{"compound": "Si(100)-2×1 with the dangling bond of every dimer atom saturated by one H", "system": "etch step (*Si)2(*SiH)SiH + F2(g) → (*Si)2SiHF + *SiHF (F2 breaking the Si-Si dimer bond; biaxially strained by -2%), 1.14 nm² cell", "method": "rev-vdW-DF2//r²SCAN+rVV10", "remark": "not checked against measurements", "ΔE_rxn (separated reactants → product, best site found) [eV]": -7.47}
{"compound": "α-cristobalite SiO2(101) with a single-silanol density of 4.9 nm⁻²", "system": "reaction O-Zr(NEtMe)3* + H2O + H2O → O-Zr(NEtMe)2(OH)* + HNEtMe + H2O (co-reactant's ligand exchange; following O-H* + Zr(NEtMe)4 → O-Zr(NEtMe)3* + HNEtMe; the grafted Zr is bonded to one O and one OH of the surface), 1.63 nm² cell", "method": "HSE06-D3(BJ)//r²SCAN+rVV10", "remark": "not checked against measurements; other bonds change too", "reaction energy from separated reactants to separated products [eV]": -1.55, "ΔE (separated reactants → adsorbed products, before desorption) [eV]": -2.00, "E_des (both gaseous products) [eV]": 0.45}
{"compound": "hydroxylated anatase TiO2(001) (4.7 terminal OH nm⁻²)", "system": "reaction O-H* + SiCl4 → O-SiCl3* + HCl (first ligand exchange), 1.28 nm² cell", "method": "r²SCAN+rVV10", "remark": "not checked against measurements", "reaction energy ΔE, separated reactants → separated products, at the most favorable site found [eV]": -0.52}
{"compound": "CH3COH* dissociation to CH3CO* + H* at the (111) surface of platinum", "method": "r²SCAN+rVV10//rev-vdW-DF2", "remark": "not checked against measurements", "ΔE_rxn (species adsorbed separately) [eV]": -0.23}